Simulation summary

[PBEsol] Bi4 Sc5 Se1 (100) surface [#139], thickness t = 8.3 Å: E_vac − E_F = 3.90 eV
[PBEsol] Ni4 Sc3 Y1 (10-10) surface [#166], thickness t = 5.1 Å: E_vac − E_F = 3.25 eV
[HSE06] AgGa3Al [P63mc], (10-10) surface, 5.1 Å film: E_vac − E_F = 4.17 eV
[HSE06] In2 O7 V2 (110) surface [#12], thickness t = 5.1 Å (remark: doubtful): E_vac − E_F = 4.96 eV
[r2SCAN+rVV10] In5 Ni1 Pd6 (001) surface [#71], thickness t = 6.5 Å (remark: doubtful): E_vac − E_F = 4.42 eV
[HISS] La1 Mg1 Rh1 Si2 (100) surface [#119], thickness t = 10.3 Å: E_vac − E_F = 3.67 eV
[HISS] Ba2 Cu1 Ni1 (11-20) surface [#160], thickness t = 6.4 Å: E_vac − E_F = 2.48 eV
[HSE06] Al3 Ir2 Rh1 Zr3 (10-10) surface [#189], thickness t = 6.1 Å: E_vac − E_F = 3.52 eV
[PBEsol] hcp Sn [P63/mmc], (0001) surface, 5.3 Å film: E_vac − E_F = 4.13 eV [experiment: Sn (phase not stated): work function 4.42 eV (polycrystal, less well substantiated, contact potential difference)]
[HISS] iridium (11-20) surface [#166], thickness t = 10.8 Å: E_vac − E_F = 4.90 eV [experiment: Ir (Fm-3m): work function 5.46 eV]
[N12] Hf2 Pt3 (001) surface [#139], thickness t = 21.8 Å: E_vac − E_F = 4.80 eV
[BLYP] Pb3 Yb1 (111) surface [#221], thickness t = 5.6 Å: E_vac − E_F = 3.22 eV